wurtzite aluminum nitride, Sc–Ti defect pair (Sc(Al)–Ti(Al)), charge -1, spin 1, about Cs symmetry, nucleus: Al with 4 N at 1.84 to 1.90 Å, 3.18 Å from the atom with the most spin, mean of 2 alike | HSE06 hybrid DFT | ²⁷Al CQ: -3.66 MHz | nuclear quadrupole coupling asymmetry η: 0.58 | spin density integrated over the atom's Voronoi cell: 0.008 electrons | Ns↑ − Ns↓ in the atom's PAW sphere: 0.002 electrons | net p-electron spin within the atom's projector augmented-wave sphere: 0.003 electrons | d-projected spin magnetization within the atom's PAW sphere: 0.001 electrons